First-principles data

Formula  Symmetry  Case  Method  Remark  N(E) within ~0.4 eV of EF [states/eV per atom]
SnSi2Ge3  P21, monoclinic  neutral Sn(Ge) (next to 1 Si and 3 Sn), 24-site supercell  r2SCAN  -  0.103
rutile RuO2  -  -  PBEsol  -  0.690
AuSb3Se3  P21/m, monoclinic  Bi(Sb) (next to 2 Au and 3 Se), substituted fraction x = 1/12  HSE06  -  0.279
Rh3Se8  R-3, rhombohedral  -  r2SCAN  -  0.318
ScNi4Au  F-43m  -  r2SCAN  -  0.988
Mg4NiCu2  R-3m, rhombohedral  -  rev-vdW-DF2  -  0.382
Nb5Se4  I4/m, tetragonal  Ta(Nb) (12-fold site), substituted fraction x = 1/15  MS1  doubtful: the average over energy may be far from the value at the Fermi level itself, and can even change the other way  0.524
LaYP2  R-3m, rhombohedral  Se(P), 12.5% Se substitution  HSE06  -  0.132
YCuAl  P-62m  -  MGGAC  -  0.484
TaCu2Al  P4mm, tetragonal  neutral Al(Ta), 32-site supercell  PBEsol  -  0.403
Ti3ZnC2  P63/mmc, hexagonal  neutral V(C), 48-site supercell  r2SCAN  -  0.472
ZrSi2  C2/c, monoclinic  Zn(Si) (next to 2 Si and 6 Zr), substituted fraction x = 1/20  HISS  -  0.153